## BaSi4O9 (P-6c2)
GAM results
remark: doubtful: it includes the strain energy of another functional's geometry
E_form: -2.6 eV atom⁻¹

## magnesium copper tin selenide MgCu2SnSe4 (Pmn2_1)
r2SCAN+rVV10 results
calculated E_g^dir: 0.300 eV

## intermetallic SrZrPd2(110) surface (P4/mmm), t_film = 4.8 Å
PBEsol+DMFT results
largest persistent d-electron local moment in the paramagnet: 0.000 μ_B
maximum instantaneous local moment of a d shell: 0.698 μ_B
mass enhancement m*/m: 1.005

## Ga2Al2BAs5 (R3m), neutral Ga vacancy (site 2 of 2), 40-atom cell, from the pure elements
PET-OMAD-S+D3(BJ) (machine-learned potential) results
defect formation energy: 2.7 eV

## SrRhIrGe2 (I-4m2), neutral Ge-on-Rh antisite, 25-atom cell, from the pure elements
rev-vdW-DF2 results
remark: doubtful: it includes the strain energy of another functional's geometry
defect formation energy: 2.4 eV

## MnSbS2Cl (Pnma)
r2SCAN results
remark: not the ground state
magnetization M: 1.0 μ_B/atom

## TiVCoAl (F-43m), (110) surface, 8.4 Å film
LDA results
remark: doubtful: it includes the strain energy of another functional's geometry
surface energy: 2.5 J/m²

## intermetallic Rh2Pd (P-3m1)
r2SCAN results
length of lattice vector a: 2.711 angstrom
lattice constant c: 6.649 angstrom